Calculated properties

Pb2PdCl6 (space group P21/c), (001) surface, 4.0 Å film / PBEsol / IP 6.69 eV
Mg$_2$Y$_3$Ag (space group P4/mmm), neutral magnesium-site vacancy ($\mathrm{V_{Mg}}$), 24-atom supercell / HSE12s / electronic density of states near the Fermi level (within about 0.4 eV) 0.821 states/eV per atom